monoclinic Sr₂HoMoO₆ in P2₁/c was studied in harmonic phonons (r²SCAN+U, with PBEsol+U's Born charges), where its one-dimensional root-mean-square displacement of strontium at 298 K from r2SCAN+U equals 0.09 Å and its Sr-projected mean phonon frequency from r2SCAN+U equals 126 cm^-1.